Simulation summary

1. bare (110) face of tungsten, isopropoxodimethylaluminium adsorbed, 1.13 nm² cell: r2SCAN+rVV10 shortest distance from the molecule's O to the surface's W 2.08 Å, shortest distance from the molecule's Al to the surface's W 2.77 Å, shortest distance from the molecule's C to the surface's W 2.50 Å, largest Al-O bond stretch on adsorption 8 %, Q_Bader(adsorbate) 0.01 e